Computed values

zinc monoselenide, Sn$_{\mathrm{Zn}}$
functional: G0W0 from r2SCAN + r2SCAN relaxation energies
remark: the host's gap may be too narrow; not converged with the cell's size; not checked against measurements
transition level above valence band (+2/+1): 1.33 eV
transition level above valence band (+1/0): 1.68 eV

gas-phase dissociative electron attachment e⁻ + TeCl(OiPr) → Te(OiPr) + Cl⁻
functional: B2GP-PLYP-D3(BJ)//ωB97X-D3(BJ)
remark: not checked against measurements
thermochemical threshold energy at 0 K: -0.84 eV

OH-terminated α-cristobalite SiO$_2$(101), 4.9 single SiOH/nm², reaction O-Sn(NMe2)3* + H2O → O-Sn(NMe2)2(OH)* + HNMe2 (co-reactant's ligand exchange; following O-H* + Sn(NMe2)4 → O-Sn(NMe2)3* + HNMe2; the grafted Sn is bonded to one O of the surface), cell cross-section 1.63 nm² parallel to the surface
functional: r2SCAN+rVV10
Bader charge of the reacting Sn atom at the transition state: 2.25 e
Bader charge of the reacting N atom at the transition state: -1.21 e

reaction Ru(CH$_3$)* + O* → Ru(CH$_2$)* + OH* on the Ru(0001) surface
functional: harmonic transition-state theory on optB88-vdW//rev-vdW-DF2
remark: the same calculation in rev-vdW-DF2 missed its lab check on barriers
log10 of the forward rate constant in s⁻¹ (200 °C, per site at unit coverages): -3.3
log10 of the forward rate constant in s⁻¹ (300 °C, per site at unit coverages): -0.7
log10 of the forward rate constant in s⁻¹ (400 °C, per site at unit coverages): 1.1
log10 of the backward rate constant in s⁻¹ (300 °C, per site at unit coverages): 6.5

antiparallel bilayer ZrSe$_2$ sliding from AbC AcB to AbC BaC stacking, ε$_{xx}$ = ε$_{yy}$ = -2%, atomic planes listed from the bottom, A/B/C for anions and a/b/c for cations
functional: optB86b-vdW
remark: not checked against measurements; rough, as the gap is nearly or fully closed; sensitive to the choice of valence shells
energy of a shear domain wall (Frenkel-Kontorova model): 0.625 eV/nm
energy of a tensile domain wall (Frenkel-Kontorova model): 1.005 eV/nm
width of a tensile domain wall (Frenkel-Kontorova model): 7.12 nm

SiO2 on Si0.75Ge0.25(110) strained to Si, Si atom (bonded to 2 Si at 2.33 to 2.34 Å and 1 Ge at 2.35 Å; 0.0 Å from the defect's centre; 0.6 Å into the Si0.75Ge0.25 from the interface) at a Si dangling bond (backed by two Si and one Ge) (charge -1; 0.6 Å into the Si0.75Ge0.25 from the interface) in a stack
functional: r2SCAN ΔSCF on HSE06 geometries
remark: atoms' shifts narrowly missed their lab check; one small model of the interface; the frozen core made Si's shifts 12% too large in test molecules
core-level Si 2p binding-energy shift (relative to the mean line inside the Si0.75Ge0.25 without the defect): -1.74 eV

Co6 cluster on Cu(100), most favorable stacked or standing-up configuration
functional: r2SCAN+rVV10
shortest Co-Co distance within the cluster: 2.27 Å
shortest distance to a surface Cu atom: 2.38 Å
net Bader charge on the cluster: 0.49 e
net Hirshfeld spin moment on the cluster: 12.2 μB
adhesion energy against the free cluster frozen in this shape (positive if bound): 11.05 eV

TiN(100) (clean surface), reaction MoOF4 → MoOF3* + F* at a full inhibitor layer of acetylacetone (enol) (bound by Hacac → C5H7O2* + ½ H2; 3.4 per nm²), less one molecule per cell,, at a gas pressure of 10 Pa, in a 1.78 nm² simulation cell
functional: transition-state theory on optB88-vdW//r2SCAN+rVV10
remark: not checked against measurements; with estimated vibrations
Arrhenius activation energy of the reaction from the adsorbed state (400 °C): 0.16 eV
log10 of the rate constant of the reaction from the adsorbed state in s⁻¹ (400 °C): 12.0
log10 of the reverse rate constant in s⁻¹ (400 °C): -1.1

surface-bound Al(CH$_3$CH(CH$_2$)CH$_3$)Cl$_2$ on RuAl (100), Al-terminated
functional: optB88-vdW//rev-vdW-DF2
remark: the same calculation in rev-vdW-DF2 missed its lab check
adsorption energy (negative if bound): -2.45 eV
formation energy (against Al(s), CH4(g), HCl(g) and H2(g)): -2.32 eV

amorphous InGaZnO$_4$ with a low mass density of 5.53 g cm⁻³, O atom (bonded to 1 In, 1 Ga and 2 Zn; 2.87 Å from the defect) at an O vacancy holding one H (charge +1; as H on metal; the missing O was bonded to 2 In and 1 Ga; nearest metals Ga at 2.0 Å, In at 2.1 Å, In at 2.7 Å, Ga at 3.0 Å and Zn at 3.3 Å)
functional: r2SCAN meta-GGA
remark: not checked against measurements; a learned potential made the glass; without the cell's charged background, about 0.2 eV higher per unit of positive charge; with the core hole its sign may differ
initial-state O 1s binding-energy shift (relative to its element's mean in the defect-free film): -0.19 eV
initial-state O 1s binding-energy shift (relative to the same atom without the defect): 0.12 eV

amorphous 4:2:3 indium-gallium-zinc oxide, In atom (neighbours O at 2.07, 2.09, 2.13, 2.20 and 2.29 Å; H at 2.38 Å; nearest metal In at 2.92 Å; 2.38 Å from the defect) at interstitial H (charge 0; as H on metal; nearest metals Zn at 1.7 Å, In at 2.4 Å, Zn at 3.0 Å, In at 3.2 Å and Zn at 3.2 Å)
functional: LAK on r2SCAN geometries
remark: a learned potential made the glass; the structure isn't a minimum in HSE06; this form is never the stable one in HSE06
net s spin on the atom (in its PAW sphere): -0.004 electrons
net p spin on the atom (in its PAW sphere): 0.001 electrons
net d spin on the atom (in its PAW sphere): 0.007 electrons

rocksalt MgO with 4 Mg replaced by Be in a supercell of 16 formula units, lowest arrangement found, stress-free, space group Pmn21, pseudocubic axes a ≤ b ≤ c, single domain at 0 K and fixed strain
functional: DFT (PBEsol)
remark: the same calculation in r2SCAN+rVV10 missed its lab check; r2SCAN+rVV10 misses the rise in permittivity seen in real (Be,Mg)O films
lowest principal static permittivity: 8.49
middle principal static permittivity: 9.10
highest principal static permittivity: 9.44

H-covered Si(001)-2×1, with its top two layers of Ge, reaction H* + H* → H2(g) (recombinative desorption) at neighbouring atoms of two dimers in one row (Ge-H and Ge-H), cell cross-section 2.36 nm² parallel to the surface
functional: r2SCAN+rVV10
remark: this method missed its lab check on barriers
activation barrier: 1.69 eV
reverse barrier (from the adsorbed products): 0.01 eV
overall barrier (largest rise from any state to a later one, desorption included): 1.72 eV

indium gallium oxide (amorphous, 3 In per 1 Ga), In atom (bonded to 5 O; 3.94 Å from the defect) at an O vacancy (charge 0; the missing O was bonded to 3 In and 1 Ga; nearest metals Ga at 1.6 Å, In at 1.9 Å, In at 2.4 Å, In at 2.5 Å and In at 3.7 Å)
functional: LAK on r2SCAN geometries
remark: such values missed their lab check, which had only other elements; a learned potential made the glass
quadrupole coupling C_Q of ¹¹⁵In: 337 MHz

P substituting for Co at the coincidence interface of Si-terminated CoSi2(111) with Ta-terminated WC-type TaN(0001), substituting for Co 1.0 Å from the interface plane, one solute atom per 0.86 nm², matched at 7:12 surface cells, rotated by 10.9°, TaN strained by -2.2% and -2.2%
functional: r2SCAN meta-GGA
remark: not checked against measurements; an idealized interface, with no sites tried inside the TaN
segregation energy from a substitutional site in bulk CoSi2 (negative if bound): 0.77 eV

indium zinc oxide (amorphous, 2 In per 1 Zn), In atom (neighbours O at 2.12, 2.18, 2.23, 2.28 and 2.30 Å; H at 1.91 Å; nearest metal In at 3.15 Å; 1.91 Å from the defect) at interstitial H (charge -1; as H on metal; nearest metals In at 1.9 Å, In at 1.9 Å, In at 3.0 Å, In at 3.1 Å and In at 3.4 Å)
functional: HSE06 ΔSCF on r2SCAN geometries
remark: not checked against measurements; a learned potential made the glass; the structure isn't a minimum in HSE06; usually not the lowest form at this charge; without the cell's charged background, about 0.2 eV higher per unit of positive charge
core-level In 3d binding-energy shift (relative to its element's mean in the defect-free film): -0.15 eV

gallium mononitride, B$_{\mathrm{N}}$, B relaxed into a vacancy–B_i-like complex with q = +4, phonon–electron scattering omitted, directional avg.
functional: HSE06 (partly with r2SCAN force constants) + T-matrix and Boltzmann transport
remark: the same calculation in r2SCAN missed its lab check on dopants that give free carriers; the defect's scattering is probably a little low; from a small supercell, whose images affect the defect strongly; the force constants are rough
lattice thermal conductivity at 300 K (1e17 defects/cm³): 236 W/(m K)
lattice thermal conductivity at 300 K (1e18 defects/cm³): 215 W/(m K)
lattice thermal conductivity at 300 K (1e19 defects/cm³): 141 W/(m K)
lattice thermal conductivity at 300 K (1e20 defects/cm³): 55.6 W/(m K)

nickel monosilicide (Pnma, No. 62), In$_{\mathrm{Ni}}$
functional: RPBE + defect scattering theory
remark: not checked against measurements; may not be converged with the cell's size
residual resistivity in the dilute limit (averaged over directions): 8.75 μΩ cm per at.%

elemental rhodium (Fm-3m, No. 225), P randomly substituted for Rh, c = 12.0/100 per lattice site
functional: r2SCAN on PBEsol geometries
remark: many defects may have changed form on relaxing
rough share of the projected density of states at the Fermi level (on Rh): 99 %
rough share of the projected density of states at the Fermi level (on P): 1 %

native cobalt oxide, modelled as wurtzite CoO(0001) with 5.7 bridging OH/nm², aniline adsorbed, at a gas pressure of 10 Pa, in a 1.40 nm² simulation cell
functional: transition-state theory on rev-vdW-DF2//r2SCAN+rVV10
remark: not checked against measurements; includes a rearrangement of the surface; this method nearly closes the oxide's gap
log10 of the equilibrium fractional coverage by the intact molecule, ignoring reactions (250 °C): -0.9

bare Co(0001) surface, surface Co atom (bonded to 9 Co, and to N of the adsorbate; 0.2 Å above the adsorbate-free surface's top heavy atom; one of 2 alike) beside intact adsorbed SiMe2(NMe2)2, adsorption density 1.19 nm⁻²
functional: r2SCAN on r2SCAN+rVV10 geometries
Bader charge of Co (ground state): 0.12 e
Bader charge of Co (with the core hole, counting its charge): 0.02 e
local spin moment of Co (ground state): 1.86 μB
local spin moment of Co (with the core hole): 0.56 μB

gas-phase dissociation SiCl3(OSiMe3) → SiCl3 + OSiMe3
functional: PBE0-D3(BJ)//ωB97X-D3(BJ)
remark: not checked against measurements
bond dissociation energy at 0 K: 5.62 eV

step TaCl$_5$* + Al* → TaCl$_4$* + AlCl* on Al$_3$Ta(110) with Al termination
functional: harmonic transition-state theory on RPBE//rev-vdW-DF2
remark: a lower path, on which other bonds change too, may exist
log10 of the forward rate constant in s⁻¹ (200 °C, per site at unit coverages): 1.7
log10 of the forward rate constant in s⁻¹ (300 °C, per site at unit coverages): 3.7
log10 of the forward rate constant in s⁻¹ (400 °C, per site at unit coverages): 5.1

a free-standing (110) film of 4 cation layers cut from polar orthorhombic (Pmn21) HfO2, indexed on a 3.4 × 5.1 × 3.8 Å cell, bare
functional: HSE06 on r2SCAN+rVV10 geometries
remark: not checked against measurements; the k-mesh can miss a band edge
ionisation energy (mean of both faces): 7.53 eV
electron affinity (mean of both faces): 2.34 eV
calculated band gap (counting any surface states): 5.2 eV